Ge(111) bearing one Cl per top Ge atom, following adsorption of 3.2 Cl per nm², 1.25 nm² cell
functional: r2SCAN+rVV10
remark: a rebuilt layer, which a real surface needn't reach; from a provisional projection
mean Cl-Ge ICOHP for added chlorine bonded to 1 Ge: -6.15 eV
⟨ICOBI⟩(Cl–Ge), added Cl, CN_Ge = 1: 0.84